Q: What does PBEsol give for the band of the bend of OH bonded to Si (mixed with the rock of CH3 bonded to N; 2 modes per cell) at the reacting site after the step O-H* + O-Hf(C5H5)(NMe2)2* → (O)2Hf(C5H5)(NMe2)* + HNMe2 (earlier: HfCp(NMe2)3 binds at O-H and loses NMe2 as HNMe2) on a-SiO2 surface at a coverage of 4.1 OH/nm² (cell area 1.5 nm²) (remark: not checked against measurements; one small patch, and a learned potential made the glass; the product may have lower forms)?
A: The I_IR per cell (E ⊥ surface) is 48 km/mol.

Q: What does r²SCAN+rVV10 give for the band of the umbrella of SiH3 bonded to Si (one mode per cell) at the reacting site before the step SiH3* → SiH* + H2(g) (at two bonded surface atoms (Si-SiH3 and Si-H)) on otherwise hydrogen-terminated Si(110) surface (cell area 1.3 nm²) (remark: not checked against measurements; this method's intensities are noisy on Si and Ge, and weak ones by twofold or more)?
A: The I_IR per cell (E ⊥ surface) is 98 km/mol.